Computed values

[r2SCAN+SOC] VW2 [I4/mmm, No. 139], under +4.5% shear between [001] and [110]: near-Fermi-level density of states (DOS, window half-width ≈ 0.2 eV) = 0.446 states/eV per atom, mean carrier speed at the Fermi energy = 6.544 10⁵ m/s, energy relative to the unstrained structure = 8.596 meV per atom, shearing stress = 4.220 GPa
[PET-OMat-S (machine-learned potential)] Sc2InN3 [Immm, No. 71], under 5 GPa: volume = 11.7 Å3/atom
[DFT-r2SCAN] PtSn3S8 [R-3m, No. 166]: E_f = -0.52 eV/atom
[AM05] Lu2AgSn [Fm-3m, No. 225]: near-Fermi-level density of states (DOS, window half-width ≈ 0.2 eV) = 0.964 states/eV per atom, mean carrier speed at the Fermi energy = 3.035 10⁵ m/s